Computed values

Formula; Case; Theory; Remark; Energy change on moving the solute from an interstitial site in bulk Au to the most stable segregation site [eV]
N solute atom at the [001] symmetric tilt Σ5 (210) grain boundary in face-centred cubic Au; one impurity atom per 0.76 nm²; RPBE; the same calculation in r2SCAN missed its lab check; -0.53